Calculated properties

Task: estimate the r²SCAN result for Sn$_5$Ni$_6$Y$_3$ (Immm, No. 71).
Answer: mean Bader charge (Y) 1.65 e, mean Bader charge (Ni) -0.53 e and mean Bader charge (Sn) -0.35 e

Q: What does r²SCAN give for Y2CF (P2/m)?
A: The mean Bader charge (Y) is 1.63 e, the mean Bader charge (C) is -2.35 e and the mean Bader charge (F) is -0.91 e.

Q: What does r²SCAN give for GaNiZrLi (F$\bar{4}$3m, No. 216)?
A: The mean Bader charge (Li) is 0.82 e, the mean Bader charge (Zr) is 1.33 e, the mean Bader charge (Ni) is -1.35 e and the mean Bader charge (Ga) is -0.79 e.

Q: What does r²SCAN give for HfAc$_2$P$_2$N$_6$ (R$\bar{3}$m, No. 166)?
A: The mean Bader charge (Ac) is 2.15 e, the mean Bader charge (Hf) is 2.55 e, the mean Bader charge (P) is 2.77 e and the mean Bader charge (N) is -2.06 e.